Computed values

lone K atom on free-standing graphene with a 4-vacancy cluster comprising one C site and its three adjacent sites, where it lands by r2SCAN+rVV10 => q_Bader(K) 0.89 e, local magnetic moment on the K atom from Hirshfeld partitioning 0.00 Bohr magnetons, net magnetic moment (spin) 0 Bohr magnetons, minimum K–C distance 3.01 Å
excess K atom in non-crystalline Si4O5N2, charge +1, mean over cells' lowest sites by r2SCAN (remark: a learned potential made the glass) => q_Bader(K) 0.90 e, net magnetic moment (spin) 0 Bohr magnetons
excess K atom in non-crystalline InGaZnO4, charge +1, mean over cells by r2SCAN (remark: a learned potential made the glass) => Bader charge of K at the migration saddle point 0.79 e, net spin moment at the migration saddle point 0 Bohr magnetons, nearest-neighbor distance of K at the transition state of migration 2.37 Å, glass strain energy at the top of the migration barrier 2.85 eV
germanium (Fd-3m, no. 227), interstitial K at the intrinsic stacking fault on (111), charge +1 by r2SCAN (VASP) => Bader charge of K at the lowest-energy site in the fault 0.6 e, minimum K–Ge separation for the most stable site within the fault 2.809 Å, QTAIM charge of K at a site remote from the fault 0.6 e, distance from K to its nearest Ge neighbor in the bulk-like region far from the fault 2.695 Å
K/1T-HfSe2 monolayer with one upper-face Se monovacancy (one K atom, no substrate), where it lands from above by r2SCAN+rVV10 => q_Bader(K) 0.87 e, local magnetic moment on the K atom from Hirshfeld partitioning 0.09 Bohr magnetons, net magnetic moment (spin) 1 Bohr magnetons, minimum K–Hf distance 4.04 Å
one K atom on free-standing monolayer h-BN with a six-atom hole (one ring), where it lands by r2SCAN+rVV10 => q_Bader(K) 0.83 e, local magnetic moment on the K atom from Hirshfeld partitioning 0.10 Bohr magnetons, net magnetic moment (spin) 1 Bohr magnetons, minimum K–N distance 2.80 Å, minimum K–B distance 2.89 Å
potassium interstitial in hydrogenated SiCN glass, 21 at.% hydrogen, charge +1, mean over cells by r2SCAN (remark: the glass is a bond-switching model; the guest binds to a flaw of the glass in some cells) => Bader atomic charge of K at the migration starting point 0.85 e, N↑ − N↓ in the initial state of migration 0 Bohr magnetons, first-neighbor distance of K at the starting point of the migration path 2.58 Å, strain energy of the amorphous host at the initial state of the hop -0.39 eV
excess K atom in non-crystalline Al2O3, charge +1, mean over cells' lowest sites by r2SCAN (remark: a learned potential made the glass) => q_Bader(K) 0.83 e, net magnetic moment (spin) 0 Bohr magnetons
K/1T-PtS2 monolayer with one upper-face S monovacancy (one K atom, no substrate), where it lands from below by r2SCAN+rVV10 => q_Bader(K) 0.89 e, local magnetic moment on the K atom from Hirshfeld partitioning 0.00 Bohr magnetons, net magnetic moment (spin) 1 Bohr magnetons, minimum K–S distance 3.10 Å, minimum K–Pt distance 3.53 Å
one K atom on free-standing monolayer 1H-NbS2 with one S vacancy in the upper face, where it lands from above by rev-vdW-DF2 => q_Bader(K) 0.88 e, local magnetic moment on the K atom from Hirshfeld partitioning 0.00 Bohr magnetons, net magnetic moment (spin) 0 Bohr magnetons, minimum K–S distance 3.53 Å, minimum K–Nb distance 3.91 Å
excess K atom in non-crystalline TiO2, charge +1, mean over cells' lowest sites by r2SCAN (remark: a learned potential made the glass) => q_Bader(K) 0.86 e, net magnetic moment (spin) 0 Bohr magnetons
an extra K atom in amorphous sp²-bonded BN, charge +1, mean over cells by r2SCAN (remark: the glass is a bond-switching model; a saddle is unconfirmed) => Bader charge of K at the migration saddle point 0.79 e, net spin moment at the migration saddle point 0 Bohr magnetons, nearest-neighbor distance of K at the transition state of migration 2.40 Å, glass strain energy at the top of the migration barrier -1.52 eV
K/1T-ZrS2 monolayer with one upper-face S monovacancy (one K atom, no substrate), where it lands from below by r2SCAN+rVV10 => q_Bader(K) 0.90 e, minimum K–S distance 3.08 Å
one K atom on suspended single-layer 1H-MoS2 with one O substituting for S on the upper side, where it lands from below by r2SCAN+rVV10 => q_Bader(K) 0.91 e, minimum K–S distance 3.09 Å
K single atom + 2 V_Se (adjacent, both top layer) in free-standing 1H-WSe2 monolayer, where it lands from above by r2SCAN+rVV10 => q_Bader(K) 0.87 e, local magnetic moment on the K atom from Hirshfeld partitioning 0.01 Bohr magnetons, net magnetic moment (spin) 1 Bohr magnetons, minimum K–Se distance 3.45 Å, minimum K–W distance 3.72 Å
excess K atom in non-crystalline MgAl2O4, charge +1, mean over cells by r2SCAN (remark: a learned potential made the glass) => Bader charge of K at the migration saddle point 0.77 e, net spin moment at the migration saddle point 0 Bohr magnetons, nearest-neighbor distance of K at the transition state of migration 2.29 Å, glass strain energy at the top of the migration barrier 3.43 eV